r²SCAN run on La on Ru's site in a stack of amorphous HfO2 between Ru(0001) electrodes, 1.0 Å from the electrode's outer plane at interface 1, at a site bonded to 1 Hf + 9 Ru, 10.5×10¹³ per cm² (remark: one site in one model; the defect moves or rebonds away from this site; only its sign was checked against measurements) finished: shift of the electron barrier (positive if the effective work function rises) = -0.05 eV
LAK run on Cl replacing O in the W(110) / a-Al2O3 / W(110) stack with 6.2 O atoms per nm² in excess, 1.8 Å from the electrode's outer plane at interface 1, at a site bonded to 1 Al + 3 W, 8.8×10¹³ per cm² (remark: one site in one model; the defect moves or rebonds away from this site; includes a wider rearrangement of the stack; another form of the defect shifts it differently; only its sign was checked against measurements) finished: shift of the electron barrier (positive if the effective work function rises) = 0.84 eV
LAK run on vacancy on an N site in a stack of amorphous HfO2 with TiN(001) electrodes on both sides, 4.2 Å inside the electrode from interface 1, at a site bonded to 6 Ti, 8.6×10¹³ per cm² (remark: one site in one model; only its sign was checked against measurements) finished: shift of the electron barrier (positive if the effective work function rises) = 0.01 eV
r²SCAN run on substitutional La_Hf in a W(110)/m-HfO2(010)/W(110) stack with 5.6 excess O atoms per nm², 2.7 Å from the electrode's outer plane at interface 1, at a site bonded to 6 O, 9.4×10¹³ per cm² (remark: one site in one model; another form of the defect shifts it differently; only its sign was checked against measurements) finished: shift of the electron barrier (positive if the effective work function rises) = 0.26 eV
r²SCAN run on interstitial N in a stack of orthorhombic Hf0.5Zr0.5O2 between TiN(111) electrodes, 1.4 Å from the electrode's outer plane at interface 1, 6.3×10¹³ per cm² (remark: one site in one model; the oxide holds a little charge at the Fermi level; only its sign was checked against measurements) finished: shift of the electron barrier (positive if the effective work function rises) = -0.01 eV
HSE06 run on fluorine on oxygen's site in a stack of monoclinic ZrO2(010) sandwiched between TiN(001) electrodes, 2.0 Å from the electrode's outer plane at interface 1, at a site bonded to 1 Ti + 2 Zr, 9.2×10¹³ per cm² (remark: one site in one model; only its sign was checked against measurements) finished: shift of the electron barrier (positive if the effective work function rises) = -0.13 eV
GGA-PBEsol run on interstitial F in a stack of monoclinic HfO2(001) between TaC(001) electrodes, 2.3 Å from the electrode's outer plane at interface 1, 7.5×10¹³ per cm² (remark: one site in one model; only its sign was checked against measurements) finished: shift of the electron barrier (positive if the effective work function rises) = 0.16 eV
LAK run on substitutional Si at the Al site in an amorphous Al2O3 stack between TaN(001) electrodes with 4.8 extra O/nm², 2.9 Å from the electrode's outer plane at interface 1, at a site bonded to 4 O, 8.0×10¹³ per cm² (remark: one site in one model; includes a wider rearrangement of the stack; only its sign was checked against measurements) finished: shift of the electron barrier (positive if the effective work function rises) = -0.34 eV
GGA-PBEsol run on O_i in an a-Ta2O5 stack with TiN(001) electrodes on both sides, 2.2 Å inside the electrode from interface 1, 8.6×10¹³ per cm² (remark: one site in one model; the defect moves or rebonds away from this site; the oxide holds a little charge at the Fermi level; only its sign was checked against measurements) finished: shift of the electron barrier (positive if the effective work function rises) = -0.03 eV
LAK run on O_i defect in an MIM stack, Mo(110)/a-Al2O3/Mo(110), 3.3 Å inside the electrode from interface 1, 8.9×10¹³ per cm² (remark: one site in one model; only its sign was checked against measurements) finished: shift of the electron barrier (positive if the effective work function rises) = -0.05 eV
GGA-PBEsol run on O on C's site in a stack of amorphous HfO2 between Ti3AlC(001) electrodes, 2.0 Å inside the electrode from interface 1, at a site bonded to 6 Ti, 7.2×10¹³ per cm² (remark: one site in one model; the oxide holds a little charge at the Fermi level; only its sign was checked against measurements) finished: shift of the electron barrier (positive if the effective work function rises) = -0.01 eV
r²SCAN run on interstitial O in a stack of amorphous SiO2 between Pt(111) electrodes, 2.0 Å from the electrode's outer plane at interface 1, 9.9×10¹³ per cm² (remark: one site in one model; only its sign was checked against measurements) finished: shift of the electron barrier (positive if the effective work function rises) = 0.32 eV
LAK run on interstitial N in a stack of orthorhombic Hf0.5Zr0.5O2 between W(001) electrodes with 6.0 more O per nm², in the electrode's outer plane at interface 1, 7.5×10¹³ per cm² (remark: one site in one model; only its sign was checked against measurements) finished: shift of the electron barrier (positive if the effective work function rises) = 0.00 eV
GGA-PBEsol run on interstitial O in a stack of amorphous SiO2 between TiN(001) electrodes with 1.7 more O per nm², 2.0 Å from the electrode's outer plane at interface 1, 8.6×10¹³ per cm² (remark: one site in one model; only its sign was checked against measurements) finished: shift of the electron barrier (positive if the effective work function rises) = 0.34 eV
LAK run on V_O in an W(110)/a-SiO2/W(110) stack with 1.8 extra O atoms per nm², 3.8 Å from the electrode's outer plane at interface 2, in the amorphous SiO2, at a site bonded to 2 Si, 8.8×10¹³ per cm² (remark: one site in one model; includes a wider rearrangement of the stack; only its sign was checked against measurements) finished: shift of the electron barrier (positive if the effective work function rises) = -0.01 eV
LAK run on substitutional Si at the Hf site in an amorphous HfO2 stack between TaN(001) electrodes with 4.8 extra O/nm², 3.0 Å from the electrode's outer plane at interface 1, at a site bonded to 1 N + 6 O, 8.0×10¹³ per cm² (remark: one site in one model; includes a wider rearrangement of the stack; another form of the defect shifts it differently; only its sign was checked against measurements) finished: shift of the electron barrier (positive if the effective work function rises) = -0.12 eV
GGA-PBEsol run on Al-for-Si substitution in the Mo(110)/a-SiO2/Mo(110) stack (excess O: 1.8 nm⁻²), 3.2 Å from the electrode's outer plane at interface 1, in the amorphous SiO2, at a site bonded to 4 O, 8.9×10¹³ per cm² (remark: one site in one model; includes a wider rearrangement of the stack; only its sign was checked against measurements) finished: shift of the electron barrier (positive if the effective work function rises) = 0.24 eV
r²SCAN run on interstitial O in a stack with an a-SiO2 dielectric, TaN(001) top and bottom electrodes and 4.0 extra O per nm², 2.1 Å from the electrode's outer plane at interface 2, 8.0×10¹³ per cm² (remark: one site in one model; only its sign was checked against measurements) finished: shift of the electron barrier (positive if the effective work function rises) = 0.21 eV
LAK run on interstitial O in a heterostructure of monoclinic HfO2(010) between Mo(110) electrodes, 1.4 Å from the electrode's outer plane at interface 2, 9.4×10¹³ per cm² (remark: one site in one model; only its sign was checked against measurements) finished: shift of the electron barrier (positive if the effective work function rises) = 0.10 eV
r²SCAN run on H-substituted O site in an a-Al2O3 stack with TiN(001) electrodes on both sides and 5.2 more O per square nanometre, 1.8 Å from the electrode's outer plane at interface 1, at a site bonded to 2 Al + 1 Ti, 8.6×10¹³ per cm² (remark: one site in one model; only its sign was checked against measurements) finished: shift of the electron barrier (positive if the effective work function rises) = -0.12 eV
r²SCAN run on Al on N's site in a stack of amorphous HfO2 and amorphous SiO2 between TiN(001) electrodes with 1.7 more O per nm², 2.3 Å from the electrode's outer plane at interface 1 (with the amorphous HfO2), at a site bonded to 5 Ti, 8.6×10¹³ per cm² (remark: one site in one model; the defect moves or rebonds away from this site; includes another atom's leaving its site; includes a wider rearrangement of the stack; only its sign was checked against measurements) finished: shift of the electron barrier (positive if the effective work function rises) = -0.25 eV
r²SCAN run on O_i defect in an MIM stack, Pt(111)/a-Al2O3/Pt(111), 1.5 Å from the electrode's outer plane at interface 2, 9.9×10¹³ per cm² (remark: one site in one model; includes a wider rearrangement of the stack; only its sign was checked against measurements) finished: shift of the electron barrier (positive if the effective work function rises) = 0.04 eV
GGA-PBEsol run on substitutional Al at the Hf site in amorphous HfO2 between two Pt(111) electrodes, 3.1 Å from the electrode's outer plane at interface 1, in the amorphous HfO2, at a site bonded to 6 O, 9.9×10¹³ per cm² (remark: one site in one model; only its sign was checked against measurements) finished: shift of the electron barrier (positive if the effective work function rises) = 0.14 eV